1. Al5InN6 in P3m1, neutral N-site vacancy (site 1 of 6), 48-atom cell, from the pure elements: PBEsol formation enthalpy 5.61 eV
2. CdSeTe5Zn5 in Cm, neutral native Se interstitial, 36-atom cell, from the pure elements: PET-MAD-S 1.6 (machine-learned potential) formation enthalpy 1.07 eV
3. In6GaN2As5 in R3m, neutral Ga interstitial, 42-atom cell, from the pure elements: MACE-MPA-0 (machine-learned potential) formation enthalpy -0.45 eV
4. ordered Zr0.5Ti0.5TaN2 in Pmm2, neutral N-site vacancy (next to 3 Ta, 1 Ti and 2 Zr), 32-atom cell, from the pure elements: PBEsol formation enthalpy 3.04 eV